DFT results

When a C atom (in C3H9Si; bonded to 3 H and Si, and to Re of the surface) of the adsorbed product of the step SiMe3(NMe2) → SiMe3* + NMe2* on adsorbate-free Re (0001) facet (coverage 0.95 per nm²) is calculated with r2SCAN+rVV10 (remark: the product may have lower forms), the shortest C–H bond length is 1.09 Å, the max. C-H bond distance is 1.12 Å, the C–Si bond length is 1.92 Å, the C–Re(surf) bond length is 2.63 Å and the height above the topmost non-hydrogen atom of the adsorbate-free surface is 2.7 Å.
We ran r2SCAN+rVV10 on a surface C atom (bonded to 3 H, and to S of the adsorbate; 1.0 Å below the adsorbate-free surface's top heavy atom) beside reacted SF4 (split into CH3F3S (with CH3 from the slab, with no bond to the surface) and F (on Si)) on α-cristobalite SiO₂(101) with OSiMe3 and OH coverages of 2.4 and 2.4 nm⁻² (coverage 0.61 per nm²) (remark: one of several forms of this termination; other products may be lower) and found that its shortest C–H bond length is 1.08 Å, its max. C-H bond distance is 1.09 Å and its C(surface)-S(adsorbate) bond distance is 1.79 Å.